- RbSbS2 (C2/c), (021) surface plane: r²SCAN+rVV10 surface energy γ 0.3 J/m2
- CaCdSi2As4 (I-4): r²SCAN+rVV10 net spin moment 0.0 μB per atom
- HgZn2Se3 (Cmc21): r2SCAN elastic shear modulus 23 GPa, Young's modulus of elasticity 62 GPa
- MgB2C2 (Cmce): r2SCAN E_form -0.2 eV per atom